DFT results

Calculations on MnNi6Zn (P-6m2) with PBEsol+DMFT yield a largest lasting moment of a d shell in the paramagnet of 3.464 μB and a largest instantaneous moment of a d shell of 3.638 μB.

Calculations on dimanganese phosphide (Mn2P) (I4/mcm) with PBEsol+DMFT yield a largest lasting moment of a d shell in the paramagnet of 0.719 μB, a largest instantaneous moment of a d shell of 2.069 μB and a mass enhancement of the quasiparticles of 1.833.

Calculations on VZrPt2S8 (P3m1) (at 0.5 GPa) with PBEsol+DMFT yield a largest lasting moment of a d shell in the paramagnet of 1.122 μB, a largest instantaneous moment of a d shell of 1.993 μB and a mass enhancement of the quasiparticles of 1.938.

With PBEsol+DMFT, we obtain for Ni6CuCo (P4/mmm) a largest lasting moment of a d shell in the paramagnet of 1.300 μB, a largest instantaneous moment of a d shell of 1.755 μB and a mass enhancement of the quasiparticles of 2.584.